Crystal; System; Functional; Remark; Result
rutile SnO2; N_O defect, total spin moment of 1 μB in the +4 charge state and 2 μB in the +3 charge state, with a metastable structure in the +4 charge state; r²SCAN; "it has rearranged away from the named sites; the same atoms are lower as another defect; one charge is never the lowest (negative U); one vibration describes it poorly; one charge would lose its carrier to a band; such values missed their lab check"; "ħΩ (charge +4, +4/+3 configuration coordinate) 61 meV; ħΩ (charge +3, +4/+3 configuration coordinate) 30 meV"
HF2⁻-mediated Si–O bond scission in the SiO2 model cluster SiF3-OSiH3 in water; 3 extra explicit H2O, [etchant] = 1 M, associative pathway; ωB97M-V/C-PCM//B3LYP-D4; "this method missed its lab check; the change with temperature is unreliable"; base-10 logarithm of the per-bond Eyring rate in s⁻¹ at 80 °C and an etchant concentration of 1 mol L⁻¹ 7.8